Calculated properties

Formula; Space group; Case; Functional; Remark; Result; measured
ordered InAs0.5Sb0.5; P-4m2; -; PBE; -; "density 6.823 g/cm³; mean distance to the nearest neighbour 2.941 Å; lattice constant a 5.716 Å; lattice constant c 3.175 Å; mean distance from the As site to its 4 nearest neighbours 2.902 Å"; -
ZnMgTl2H6; Fm-3m; -; HSE06@PBE; -; calculated band gap 1.29 eV; -
ordered Cd0.5Zn0.5S; P-4m2; -1% biaxial strain in the (110) plane; PBE; -; strain normal to the (110) plane 1.292 %; -
Ni2Co4Fe3Si3; P-3m1; -; AM05; -; "spin polarisation near the Fermi level -52.62 %; largest spin moment on one atom 2.735 μB"; -
IrLaKO4; I4mm; -; SevenNet-l3i5 (machine-learned potential); -; "shear modulus (Hill average) 47.92 GPa; Young's modulus (Hill average) 127.1 GPa; elastic constant C11 216.3 GPa; elastic constant C12 47.97 GPa; elastic constant C13 82.93 GPa; elastic constant C33 246.4 GPa"; -
Zr4Co4Si7; I4/mmm; -; PBE; -; magnetic moment 0.00 μB/atom; -
BiMnS2Cl; C2/m; +1% biaxial strain in the (001) plane; BLYP+U; -; "hole mass (harmonic mean over directions) 0.714 m_e; largest spin moment on one atom 4.596 μB"; -
beta-KP2BiSe6; -; -; PBE; -; "lattice constant a 7.064 Å; lattice constant b 7.817 Å; lattice constant c 10.57 Å; density 4.464 g/cm³; mean distance to the nearest neighbour 2.392 Å; β of the conventional cell 92.39 °"; -
InBN2; Cmm2; -; rev-vdW-DF2; -; "density 4.524 g/cm³; mean distance to the nearest neighbour 1.599 Å; lattice constant a 2.883 Å; lattice constant b 7.104 Å; lattice constant c 5.507 Å; mean distance from the In site to its 3 nearest neighbours 2.019 Å"; -
rock salt quicklime; Fm-3m; -; r2SCAN; -; melting point 2953 K; melting point 2900 °C
NaTlI2; P4/mmm; -; WC; -; hole mass (harmonic mean over directions) 0.571 m_e; -
Nb2LiNaO6; R3; +2.4% biaxial strain in the (0001) plane; PBE; -; calculated band gap 3.09 eV; -
Ag3CuIn8; C222; -; PBE; -; formation energy -0.03 eV/atom; -
ZrVSiGe; Pmm2; at 5 GPa; PBEsol; -; "lattice constant a 3.587 Å; lattice constant b 7.244 Å; lattice constant c 4.764 Å; density 6.516 g/cm³; mean distance to the nearest neighbour 2.538 Å; shortest distance from Ge to its first shell of neighbours 2.489 Å"; -
V2Nb3N5; R-3m; at 6 GPa; PBEsol; -; density of states within about 0.2 eV of the Fermi level 0.586 states/eV per atom; -
TiBi2SrO6; R32; -; LDA; -; calculated band gap 0.64 eV; -
MoO2 (molybdenum dioxide); P4_2/mnm; on the lattice of MnO2; PBE; -; density of states within about 0.4 eV of the Fermi level 0.577 states/eV per atom; -
MoTiGe2Si2; C2; +1.2% biaxial strain in the (100) plane; PBEsol; -; "longest distance from Ti to its first shell of neighbours 3.290 Å; strain normal to the (100) plane -0.611 %"; -
AlBNAs; P-6m2; on the lattice of AlBNP; LDA; -; "shear modulus (Hill average) 43.00 GPa; Young's modulus (Hill average) 113.6 GPa; elastic constant C11 490.9 GPa; elastic constant C12 218.0 GPa; elastic constant C13 14.43 GPa"; -
In5AlAs6; Cm; -; HSEsol; -; calculated smallest direct gap 0.708 eV; -
Ti3Ta3Ru4Cu2; P-3m1; -; PBE; doubtful: the average over energy may be far from the value at the Fermi level itself, and can even change the other way; density of states within about 0.4 eV of the Fermi level 0.621 states/eV per atom; -
PbTiSr2O6; P4/mmm; -; SevenNet-l3i5 (machine-learned potential); -; volume 13.9 Å³/atom; -
Sc4C2Ge; R3m; -; rev-vdW-DF2; -; "density 3.541 g/cm³; mean distance to the nearest neighbour 2.304 Å; lattice constant a 3.654 Å; lattice constant c 33.64 Å; mean distance from the Sc site to its first shell of neighbours 2.289 Å"; -
TlCsF3; Fm-3m; +1.6% biaxial strain in the (110) plane, other dimensions held; HSE06@PBE; -; calculated band gap 3.50 eV; -